DFT results

## [ZnI2(H2O)2]⁰(aq), tetrahedral geometry, singlet state
ωB97M-V/SMD//B3LYP-D4 with no outer waters results
partial charge on Zn from IAO population analysis: 1.37 e
⟨q_IAO⟩ of the I ligands: -0.75 e
mean IAO charge of the aqua ligands: 0.07 e
highest IAO charge on any H atom: 0.442 e